DFT results

one-shot HSE06 on r²SCAN+rVV10 orbitals and geometries run on unsupported 3-cation-layer ZrO2 (-111) slab cleaved from the monoclinic P21/c phase, with 4 H2O taken up on each face per 44 Å² cell (remark: not checked against measurements; some molecules are loosely bound and turn easily; sensitive to the arrangement of H; the k-mesh can miss a band edge) finished: E_vac − E_CBM(bulk) at the surface with the higher vacuum level = 1.05 eV
rev-vdW-DF2 run on solid Cr(C10H21O)3O (C10H21O has SMILES CC(C)(C)C(C)([O-])C(C)(C)C), molecular crystal, space group C2/c, 4 formula units per primitive cell finished: mean distance between bonded chromium and oxygen atoms = 1.724 Å, smallest intermolecular O–H separation = 2.44 Å, smallest intermolecular C–H separation = 2.77 Å, shortest intermolecular hydrogen–hydrogen contact distance = 2.23 Å
r²SCAN+rVV10 run on WO3 (amorphous), reaction W-O + HBr → W-Br + H-O of one molecule with one W-O bond, at one 1.69 Å bond picked as typical, with the attacked W bonded to 5 O, and the leaving O to 1 W, in the product (remark: a learned potential made the glass; its cells are open ones, with large voids; the attacked bond doesn't fully break) finished: attacked-W Bader charge = 2.97 e, leaving O Bader charge = -1.16 e, QTAIM charge of the molecule's Br atom = -0.38 e, Bader charge of the transferred hydrogen = 0.70 e
LAK on r²SCAN geometries run on non-crystalline In-Zn oxide of metal composition In:Zn = 1:5, In atom (neighbours O at 2.02, 2.08, 2.20, 2.24, 2.26 and 2.49 Å; nearest metal Zn at 2.85 Å; 2.74 Å from the defect) at interstitial H (charge +1; as a hydroxyl; nearest metals Zn at 2.4 Å, Zn at 2.4 Å, Zn at 2.6 Å, Zn at 2.6 Å and In at 2.7 Å) (remark: such values missed their lab check, which had only other elements; a learned potential made the glass) finished: ¹¹⁵In nuclear quadrupole coupling constant (C_Q) = -339 MHz, EFG asymmetry parameter η = 0.79
RPBE on r²SCAN geometries run on IGZO, O knock-on, layered, Ga/Zn-ordered structure, axes b < a < c, bonded to 1 Ga and 3 In, 182-atom cell at 0 K, kicked along [1 -0.25 -0.31], 65° from pointing at a bonded neighbour, on a line that passes 0.7 Å from the O atom 4.5 Å ahead, one trajectory after a recoil of 13.1 eV (remark: not checked against measurements; may be off, as a trajectory didn't conserve energy well; may depend on the k-points and the cell's size) finished: maximum potential energy along the trajectory relative to the perfect crystal = 9.56 eV
rev-vdW-DF2 run on Al cluster of 6 atoms on β-Si3N4(10-10) carrying 4.5 NH2/nm² and 4.5 NH/nm², lowest form found, unreacted with the surface (remark: the same calculation in r2SCAN+rVV10 missed its lab check; may include a change of the surface itself; a cluster changed between flat and heaped in this method; the flat form isn't level) finished: −E_form per atom of the adsorbed cluster, relative to isolated adatoms (positive = stable) = 1.11 eV, detachment energy of one atom to an isolated adatom = 1.58 eV
LC-ωPBE-D3(BJ)/SMD//B3LYP-D4 run on acid-hydrolytic rupture of the Si–N linkage of SiF3-NHSiH3 (a molecular model of silicon nitride) by H3O⁺ in aqueous media, 4 further explicit waters, etchant at 1 mol/L, associative path (remark: this method missed its lab check; no saddle was found, so a constrained structure stands in for it; probably too high, as the hydronium must stay beside the bond) finished: Gibbs energy ΔG of the Si–N bond-breaking transition state TS3 at 25 °C referenced to infinitely separated reactants = 10.3 kJ mol⁻¹
DFT-r2SCAN run on amorphous Ga-Zn oxide (Ga:Zn = 1:5), Zn atom (bonded to 3 O at 1.92 to 1.93 Å), defect-free, quenched sample 5 (remark: such values missed their lab check; a learned potential made the glass) finished: electric quadrupole interaction constant C_Q(⁶⁷Zn) = 45.7 MHz, EFG asymmetry parameter η = 0.19
optB88-vdW//rev-vdW-DF2 run on Al(acac)(CH3)2 on the Cu(111) surface, acac: acetylacetonate (remark: the same calculation in rev-vdW-DF2 missed its lab check) finished: Ead (negative = bound) = -0.90 eV, energy of formation from Al(s), CH4(g), H2O(g) and H2(g) = 3.41 eV
DFT (LDA) run on wurtzite GaN with 16.7% Mg and 16.7% Si on the cation sublattice, (0001) film at +2% biaxial strain, one quasi-random Ga32Mg8Si8N48 cell, uniform polarization reversal through the layered hexagonal structure (remark: not checked against measurements) finished: polarization switching barrier = 417.8 meV per formula unit, energy of the switched state relative to the initial state, with the dopant sites unchanged = 3.0 meV per formula unit, half of the polarisation reversal 2P_s along the c-axis = 128.6 μC/cm²
DFT-r2SCAN run on monoclinic hafnium oxide (P21/c), N_O–Sr_Hf, charge -1, on the O site with 3 Hf at 2.04 to 2.14 Å, atom: N with 1 O at 1.54 Å, 3 Hf at 2.05 to 2.56 Å and 1 Sr at 2.68 Å, part of the defect finished: ground-state q_Bader(N) = -0.97 e
r²SCAN+rVV10 run on antipolar orthorhombic (Pbca) ZrO2 with La on 12.5% of the cation sites and compensating vacancies on 3.12% of the O sites, clamped to the polar phase's (001) plane at 0% biaxial strain, in its own lowest orientation, one quasi-random Zr28La4O62 cell finished: ECN of La = 7.1, mean bond length at La sites = 2.428 Å, ECN of Zr = 6.5, mean bond length at Zr sites = 2.148 Å, ECN of O = 3.3, mean bond length at O sites = 2.163 Å
ωB97M-V/SMD//B3LYP-D4 run on second saddle point on the path by which F⁻ cleaves the Sc–N bond of the ScN model compound Sc(OH)F(H2O)-NHSc(OH)2(H2O) in water, 3 further explicit waters, etchant at 1 mol/L, a path on which the metal first binds the new group; at this point: Sc-N breaks and H transfer finished: Sc(central)–N(leaving) Wiberg index = 0.14, IAO partial charge of the central Sc = 1.40 e, leaving N atom charge (IAO) = -1.01 e
DD-r²SCAN run on α-alumina, Mg_Al–Mg_Al, in its lowest form at each charge (remark: the spin is unsure; the supercell may bias an open shell's anisotropy; not checked against measurements) finished: ∂E^f/∂ε_biax, (001) plane, tensile ε > 0, q = +1, EF = VBM = -229 meV/%, strain sensitivity of the defect formation energy under [100] uniaxial tensile stress, signed minimum over orientations (q = +1, Fermi level at VBM) = -109 meV/%, max ∂E_form/∂ε for [100] uniaxial stress, tension positive, maximum taken over orientations, charge state q = +1, εF = VBM = -45 meV/%
ωB97M-V/SMD//B3LYP-D4 run on the aqueous cleavage of the Si-O bond of Si(OSiH3)2(O⁻)-OSiH3 (a cluster model of SiO2 in an alkali) by HF with H3O⁺, 3 further explicit waters, etchant at 1 mol/L, its parts already together, associative path (remark: this method missed its lab check) finished: G_rel of the reactant complex (RC) at 25 °C, with the infinitely separated reactants set to zero = -71.9 kJ mol⁻¹, free energy of TS1 (Si–F formation with H transfer) relative to the isolated reactants at 25 °C = -35.1 kJ mol⁻¹, relative free energy ΔG of the adduct IM1 at 25 °C (separated reactants taken as zero) = -50.6 kJ mol⁻¹, relative Gibbs energy of the adduct INT2 (25 °C, separated reactants as zero) = -47.7 kJ mol⁻¹, ΔGPC relative to isolated reactants (T = 25 °C) = -71.5 kJ mol⁻¹
r²SCAN on HSE06 geometries run on β-Ga2O3 (C2/m), Ca on Ga's site next to Li on Ga's site, charge 0, spin 1/2, on the Ga site with 4 O at a mean 1.84 Å and the Ga site with 6 O at a mean 2.00 Å, about C1 symmetry finished: total spin population on the Ca atoms = 0.00 electrons, total spin population on the Ga atoms = 0.00 electrons, total spin population on the Li atoms = 0.00 electrons, total spin population on the O atoms = 1.00 electrons
r²SCAN ΔSCF run on orthorhombic Hf0.5Zr0.5O2 between TiN(111) electrodes with 5.6 more O per nm², Ti atom (bonded to 1 H at 2.04 Å, 3 N at 2.07 to 2.10 Å and 2 O at 2.16 to 2.38 Å; bonded to the added H; in the electrode's outer plane that the polarization points away from) at H on O's site (1.2 Å outside the electrode's outer plane that the polarization points away from) in a stack (remark: atoms' shifts narrowly missed their lab check; one small model of the interface; the oxide has a head-to-head domain wall) finished: EB(Ti 2p, with defect) − EB(Ti 2p, same atom without defect) = -0.31 eV
HSE06+D3(BJ) run on O vacancy near the interface of a-SiO2 on ML MoS2, 4.1 Å into the amorphous SiO2 from interface 1, at a site bonded to 2 Si (remark: one site in one model; includes a wider rearrangement of the stack; this method missed its lab check) finished: U_eff = E(q+1) + E(q−1) − 2E(q) at q = +1 = -2.81 eV
HSE06 on r²SCAN geometries run on Zn2SnO4 (P4122) with Sb replacing 12.5% of the Zn atoms, i.e. 3.1×10²¹ Sb atoms per cm³, periodic array of neutral dopants, site beside 4 O, at the undoped r2SCAN lattice, site symmetry 2, no spin-orbit coupling (remark: not checked against measurements) finished: calculated Eg (undoped host) = 3.228 eV
DFT-HSE06 run on HZO (Pc), Sr_Hf–Ti_Hf, polar orthorhombic phase, Hf and Zr in alternate (001) planes, charge -1, spin 1/2, about C1 symmetry, nucleus: Ti with 6 O at 1.77 to 2.22 Å, part of the defect, 3.87 Å from the atom with the most spin (remark: transition-metal guests' couplings missed their lab check; this charge is never the stable one) finished: ⁴⁷Ti Fermi contact term a_iso = 0.01 MHz, axial component of the ⁴⁷Ti hyperfine tensor, (A∥ − a_iso)/2 = -0.05 MHz
r²SCAN+rVV10 run on (2×1) Si(001) at zero adsorbate coverage, reaction H2O(g) → OH* + H* (dissociative adsorption) at facing atoms of two dimer rows (bare Si and bare Si), 2.36 nm² cell finished: ΔZPE (adsorbed reactants → transition state) = -0.18 eV, ΔZPE (separated reactants → transition state) = -0.07 eV, zero-point vibrational energy (ZPVE) correction to the adsorption energy prior to reaction = 0.11 eV
harmonic transition-state theory on RPBE//rev-vdW-DF2 run on the reaction SiH2I2* → SiHI2* + H* on Si-terminated tetragonal MoSi2(112) precovered with 6.5 Br per nm², 1.24 nm² cell (remark: the layer has a lower arrangement that the search missed; the surface itself rearranges; the layer rearranges into a higher form than its reference, and a lower one may exist) finished: log10 of the unblocked reaction probability per gas-surface encounter at 300 °C (no blocking by the layer) = -28.5
DFT-PBEsol run on clean Rh(111), band of the symmetric Mo-Cl stretch of Cl bonded to Mo and Rh (mixed with the Rh-Cl stretch of Cl bonded to Mo and Rh; one mode per cell) at the reacting site after the step MoCl5 → MoCl4* + Cl*, 1.0 nm² cell (remark: not checked against measurements; the product may have lower forms) finished: IR intensity per cell from the dynamic dipole normal to the surface = 2.9 km/mol
RPBE-D3//r²SCAN+rVV10 run on acetic acid adsorbed on fluorinated bixbyite In2O3(111), with 10.1 F per nm², coverage 0.56 per nm², intact (remark: not checked against measurements; one of several forms of this termination) finished: energy of adsorption, negative when adsorption is favorable = -1.10 eV